DFT results

compound, space group, theory, result
KYCdCl6, "P-31c, No. 163", r2SCAN+rVV10 shifted to the HSE06 gap, n(E ⊥ c) at 589 nm 1.72; index of refraction for c-polarized light (589 nm) 1.70
C6H6AgN3O5, P-1, r2SCAN+rVV10 shifted to the HSE06 gap, "refractive index n at 25° from [100] (λ = 589 nm) 1.57; n (λ = 589 nm, E at 24° to c) 2.00; refractive index at 589 nm in a direction 26° from the b axis 2.04"
Gd3ScO6, "Cmc21, No. 36", r2SCAN shifted to the HSE06 gap, RI at 589 nm (along a) 2.04; refractive index for 589 nm light polarised parallel to the b-axis 2.02; index of refraction for c-polarized light (589 nm) 2.07
KThCl5, "C2/c, No. 15", r2SCAN+rVV10 shifted to the HSE06 gap, "n (λ = 589 nm, E at 17° to c) 1.67; refractive index for 589 nm light polarised parallel to the b-axis 1.72; refractive index n at 41° from [100] (λ = 589 nm) 1.73"